First-principles data

## amorphous SiO2 with 4.1 OH per nm², carrying the product of O-H* + Mo(C6H6)2 → O-Mo(C6H6)(C6H6·H)*, H2 adsorbed, in-plane cell area 1.45 nm²
rev-vdW-DF2//r2SCAN+rVV10 results
remark: not checked against measurements; one patch of a glass that a learned potential made; the precursor's own reaction is doubtful; the slab has a lower form
molecular adsorption energy (negative if bound): -0.09 eV

## amorphous Ga-Zn oxide (Ga:Zn = 5:1), O atom (bonded to 2 Ga and 1 Zn; 2.84 Å from the defect) at an O vacancy holding one H (charge +1; as H on metal; the missing O was bonded to 3 Ga; nearest metals Ga at 2.0 Å, Ga at 2.4 Å, Ga at 2.5 Å, Ga at 3.1 Å and Zn at 3.5 Å)
LAK on r2SCAN geometries results
remark: such values missed their lab check; a learned potential made the glass; the sign means little, as η is near 1
quadrupole coupling C_Q of ¹⁷O: -3.39 MHz